Simulation summary

formula; space group; case; theory; remark; highest zone-center phonon frequency [cm⁻¹]
orthorhombic Sc₃Se₂S; Immm, no. 71; under uniaxial strain of +2% in the [001] direction; hybrid DFT (HSE06); without LO-TO splitting; 383
tetragonal AlSc₂Zr; P4/mmm, no. 123; -; PET-MAD-S 1.6 (machine-learned potential); without LO-TO splitting; 280